DFT results

| Compound | Symmetry | System | Method | Remark | Result |
|---|---|---|---|---|---|
| BaMnFeAs2 | I-4m2 | neutral missing arsenic atom (V_As), simulation box of 25 atoms | r2SCAN | doubtful | near-Fermi-level density of states (DOS, window half-width ≈ 0.4 eV) 0.573 states/eV per atom; degree of spin polarisation around EF -14.72 %; net magnetic moment of the simulation cell (spin only) 36.92 μB |
| CuGaSn2O6 | R3 | lead incorporated on the gallium sublattice (Pb_Ga), substituted fraction x = 1/4 | LDA | - | near-Fermi-level density of states (DOS, window half-width ≈ 0.4 eV) 0.629 states/eV per atom |
| Zr2Pt2SSe7 | P3m1 | antimony incorporated on the selenium sublattice (Sb_Se) (site 3 of 7), substituted fraction x = 1/21 | mTASK | - | near-Fermi-level density of states (DOS, window half-width ≈ 0.4 eV) 0.175 states/eV per atom |
| MoRu4Co3 | Cmm2 | tungsten incorporated on the molybdenum sublattice (W_Mo), substituted fraction x = 1/4 | rev-vdW-DF2 | - | near-Fermi-level density of states (DOS, window half-width ≈ 0.4 eV) 1.196 states/eV per atom; degree of spin polarisation around EF -1.26 %; net magnetic moment of the simulation cell (spin only) 7.235 μB; largest atomic spin magnetic moment 0.634 μB |
| In4BiTe3 | I4/mmm | neutral Te-on-Bi antisite, 32-atom cell | AM05 | - | near-Fermi-level density of states (DOS, window half-width ≈ 0.4 eV) 0.387 states/eV per atom |
| Hf6Zr2Mn | P-62m | yttrium incorporated on the zirconium sublattice (Y_Zr), substituted fraction x = 1/6 | r2SCAN | - | near-Fermi-level density of states (DOS, window half-width ≈ 0.4 eV) 1.078 states/eV per atom |
| Ru6Al4SiGe | C2/m | - | PBEsol | - | near-Fermi-level density of states (DOS, window half-width ≈ 0.4 eV) 0.564 states/eV per atom; ΔE_mix vs. Cmmm Ru3Al2Si and Cmmm Ru3Al2Ge 2.609 meV atom⁻¹ |
| TiMoSiC3 | P3m1 | nitrogen incorporated on the carbon sublattice (N_C) (site 1 of 6), substituted fraction x = 1/18 | r2SCAN+rVV10+SOC | - | near-Fermi-level density of states (DOS, window half-width ≈ 0.4 eV) 0.354 states/eV per atom |
| PtCuAl6 | P4/mmm | neutral copper antisite on the aluminum site (Cu_Al) (site 1 of 3), simulation box of 32 atoms | LDA | - | near-Fermi-level density of states (DOS, window half-width ≈ 0.4 eV) 0.373 states/eV per atom |
| C11b Cr2Al | I4/mmm | - | optB88-vdW | - | near-Fermi-level density of states (DOS, window half-width ≈ 0.4 eV) 0.776 states/eV per atom |
| Ag5Al | C2/m | - | PBEsol | - | near-Fermi-level density of states (DOS, window half-width ≈ 0.4 eV) 0.270 states/eV per atom |
| Fe5Pt4Ni7 | Pmmm | - | HSE06 | - | near-Fermi-level density of states (DOS, window half-width ≈ 0.4 eV) 0.246 states/eV per atom; degree of spin polarisation around EF -37.54 %; largest atomic spin magnetic moment 3.601 μB |
| TaRu3 | P63/mmc | neutral missing tantalum atom (V_Ta), simulation box of 24 atoms | rVV10 | - | near-Fermi-level density of states (DOS, window half-width ≈ 0.4 eV) 1.224 states/eV per atom |
| NbIr7 | Fm-3m | neutral missing iridium atom (V_Ir) (next to 10 Ir and 2 Nb), simulation box of 32 atoms | r2SCAN+SOC | - | near-Fermi-level density of states (DOS, window half-width ≈ 0.4 eV) 0.773 states/eV per atom |
| ZrTiSe4 | P2/m | - | optB88-vdW | - | near-Fermi-level density of states (DOS, window half-width ≈ 0.4 eV) 0.286 states/eV per atom |
| InB3P2As2 | Amm2 | cadmium incorporated on the indium sublattice (Cd_In), 16.7% Cd doping | HSE06 | - | near-Fermi-level density of states (DOS, window half-width ≈ 0.4 eV) 0.052 states/eV per atom |